Calculated properties

With BLYP, we obtain for PdNiCo4Zr4 (space group Pmmm, no. 47) (m/n superlattice, m = 1, n = 1) a density of states within about 0.4 eV of the Fermi energy of 1.045 states/eV per atom. With WC, we obtain for Ga3In3As2Sb4 (space group C222, no. 21) (m/n superlattice, m = 1, n = 1) a density of states within about 0.4 eV of the Fermi energy of 0.404 states/eV per atom. Calculations on Pt2TiZrSi4 (space group Amm2, no. 38) (m/n superlattice, m = 1, n = 1) with r2SCAN+SOC yield a density of states within about 0.4 eV of the Fermi energy of 0.287 states/eV per atom. Calculations on RhW (space group Pmma, no. 51) with WC yield a density of states within about 0.4 eV of the Fermi energy of 0.748 states/eV per atom. With r2SCAN+SOC, we obtain for PtNiTiSc3 (space group P4/mmm, no. 123) (m/n superlattice, m = 1, n = 1) a density of states within about 0.4 eV of the Fermi energy of 0.875 states/eV per atom, a maximum local spin moment of 0.200 μ_B and a max. abs. orbital moment on a single atom of 0.002 μ_B. With LDA, we obtain for GaAl2WHf2 (space group C2/m, no. 12) a density of states within about 0.4 eV of the Fermi energy of 0.618 states/eV per atom. With WC, we obtain for HgCdS2 (space group P4/mmm, no. 123) (m/n superlattice, m = 1, n = 1) a density of states within about 0.4 eV of the Fermi energy of 0.252 states/eV per atom. Calculations on Cu2AgI2Br2 (space group Cmm2, no. 35) (m/n superlattice, m = 1, n = 1) with r2SCAN (remark: doubtful: the average over energy may be far from the value at the Fermi level itself, and can even change the other way) yield a density of states within about 0.4 eV of the Fermi energy of 0.807 states/eV per atom.